Simulation summary

With G0W0@r2SCAN, we obtain for Al2O9Sc4 in P-3c1, No. 165 a calculated G₀W₀ gap of 7.21 eV. With r2SCAN meta-GGA, we obtain for the (110) surface of BaTi2O5 in C2 an E_surf of 0.87 J m⁻². With r2SCAN+rVV10, we obtain for AtCuIn31P31 in R3m, No. 160 a theoretical density of 4.86 g/cc and a signed distance to the hull of all other phases (positive above) of 18 meV per atom. Calculations on BMg2ScTe in P4/mmm, No. 123 with r2SCAN+rVV10 yield a ΔHf of -0.41 eV atom⁻¹. Calculations on a neutral N-site vacancy (VN) in As3BN in P1, No. 1 (nitrogen-rich environment) with r2SCAN meta-GGA yield a ΔEf of 7.70 eV. Calculations on O8SiSn6 in F-43m, No. 216 with HSE06 hybrid DFT yield a calculated minimum direct energy gap of 2.62 eV, a theoretical density of 5.16 g/cc and a signed distance to the hull of all other phases (positive above) of 54 meV per atom. Calculations on G-La2Si2O7 in P21/c with r2SCAN meta-GGA yield a G of 41 GPa and an elastic modulus of 107 GPa. Calculations on an interstitial H atom (H_i) in BeCN2 in Cmc2_1, No. 36 with r2SCAN, against HSE06's band edges yield a defect formation energy of the +1 hydrogen interstitial at the valence band edge with respect to gaseous H2 of -0.44 eV. Calculations on an orthorhombic MgN2Si(010) slab in Pna2_1, No. 33 with r2SCAN+rVV10 yield an E_surf of 2.35 J m⁻². Calculations on As16Bi31ClMoS31 in Pm, No. 6 with r2SCAN+rVV10 yield a ΔHf of -0.30 eV atom⁻¹. Calculations on an Ag8CuGa7Mg15S32Ti(01-1) slab in P1, No. 1 with r2SCAN meta-GGA (remark: may be polar) yield an E_surf of 0.60 J m⁻². Calculations on a CdS2(111) slab in Pnnm, No. 58 with r2SCAN+rVV10 yield an E_surf of 0.55 J m⁻². With r2SCAN+rVV10, we obtain for AsLu3S3 in Pm-3m, No. 221 a G of 61 GPa and an elastic modulus of 147 GPa. Calculations on an interstitial H atom (H_i) in As3Rh6ScSi in P-6m2, No. 187 with r2SCAN meta-GGA yield a binding energy of a single interstitial H atom of -0.47 eV, a relaxation volume Ω_rel of an interstitial hydrogen atom of 3.1 Å^3 and a difference in total cell magnetic moment (with minus without one interstitial H atom) of 0.00 Bohr magnetons. With r2SCAN meta-GGA, we obtain for Ta4HgBi2 in I4/mmm a calculated band gap of 0.00 eV. With the study of adsorption in BEEF-vdW (on RPBE's structures), we obtain for the (001) surface of Ti2AlB6 in C2/m (slab: large) a BEEF-vdW ensemble uncertainty in the Cl adsorption energy of 0.17 eV, a BEEF-vdW ensemble spread in ΔE_ads(OH) of 0.23 eV and a BEEF-vdW ensemble spread of the difference between the Cl* and OH* binding energies of 0.11 eV. Calculations on CuGa6Rh3 in P3m1, No. 156 with r2SCAN meta-GGA yield a ΔHf of -0.49 eV atom⁻¹. Calculations on ordered In0.75Al0.25As in R3m, No. 160 with HSE06 hybrid DFT yield a magnetic moment of 0.00 Bohr magnetons per atom. With r2SCAN+rVV10, we obtain for BCLi in I4/mcm, No. 140 a V/N of 8.8 A^3/atom. Calculations on Al5Cu2Mn9 in R-3m, No. 166 with r2SCAN meta-GGA yield a V/N of 13.8 A^3/atom. Calculations on the (021) surface of Lu2Si4CN6 in P21/c with r2SCAN meta-GGA yield an E_surf of 2.30 J m⁻². Calculations on La3SbN in Pm-3m with r2SCAN meta-GGA yield a theoretical density of 7.00 g/cc, a cohesive energy Ec of 5.05 eV atom⁻¹ and a DOS at the Fermi level of 0.772 per eV per atom. Calculations on an InS6Zr3(0001) slab in R-3, No. 148 with r2SCAN+rVV10 yield an E_surf of 0.14 J m⁻². With r2SCAN+rVV10, we obtain for Pt3Te2 in R32, No. 155 a theoretical density of 13.33 g/cc, a cohesive energy Ec of 4.92 eV atom⁻¹ and a DOS at the Fermi level of 0.30 per eV per atom. With r2SCAN meta-GGA, we obtain for Ac3Al3O12Y2 in Ia-3d, No. 230 a V/N of 14.4 A^3/atom. Calculations on BHf3OTe in Pmma, No. 51 with r2SCAN meta-GGA yield a magnetic moment of 0.00 Bohr magnetons per atom. Calculations on Al17H3P18 in Cm, No. 8 with derived from HSE06, and from the study of doping limits (r2SCAN, against HSE06's band edges) yield an energy difference between the n-type and p-type doping limits of 0.56 eV. Calculations on La3O7Sb in Cmcm, No. 63 with r2SCAN meta-GGA yield a V/N of 15.0 A^3/atom. With r2SCAN meta-GGA, we obtain for BaS32Sc31 in Pm, No. 6 a G of 39 GPa and an elastic modulus of 94 GPa. Calculations on a NbSi2Zr2(301) slab in P4/mbm, No. 127 with r2SCAN meta-GGA yield an E_surf of 2.38 J m⁻². With r2SCAN+rVV10, we obtain for La4Sb8Zn3 in I-42m, No. 121 a theoretical density of 7.00 g/cc, a signed distance to the hull of all other phases (positive above) of -3 meV per atom, a cohesive energy Ec of 3.84 eV atom⁻¹ and a DOS at the Fermi level of 0.21 per eV per atom. Calculations on Hf6O in R-3, No. 148 with r2SCAN meta-GGA yield a V/N of 19.4 A^3/atom.